Task: estimate the r²SCAN+rVV10 result for hexagonal BH3 in No. 176.
Answer: heat of formation 0.21 eV atom⁻¹

Task: estimate the HSE result for VO2 in Pbca.
Answer: heat of formation -2.58 eV atom⁻¹
Measurements on V2O4 (alpha, P21/c) find a formation enthalpy of -1427.2 kJ/mol (298 K).